First-principles data

With r²SCAN on r²SCAN+rVV10 geometries, we obtain for a surface Zn atom (bonded to 3 O, and to O of the adsorbate; 1.2 Å below the adsorbate-free surface's top heavy atom) beside the adsorbed product of the step O-H* + AlMe2(OiPr) → O-AlMe(OiPr)* + CH4 on (0001)-oriented wurtzite-phase ZnO, surface-hydroxylated to 5.6 bridging OH groups/nm² (0.92 nm⁻² coverage) (remark: the slab has an unscreened polarization field; the product may have lower forms) a Bader charge on Zn in the ground state of 1.29 e and a final-state Bader charge of Zn, including the core-hole charge of 1.86 e.